PBE run on tetragonal ordered Ba1.5Sr1.5PbS (P-4m2, no. 115) finished: unit-cell parameter a = 5.909 Å, lattice parameter c = 11.76 Å, D_calc = 4.663 g/cm3, mean nearest-neighbor separation = 3.165 Å, average bond length from S to its 6 closest atoms = 2.950 Å